Computed values

AlBN2 (P-4m2, tetragonal), (100) slab, t_film = 7.0 Å by LAK -> calculated band gap 2.7 eV
ZnIn2S4 (R3m), sheet, 1 layer by rVV10 (remark: doubtful) -> work function 4.5 eV